DFT results

ordered Hf0.25Ti0.75N (P4/mmm)
functional: r²SCAN
N(E) within ~0.2 eV of E_F: 0.409 states/eV per atom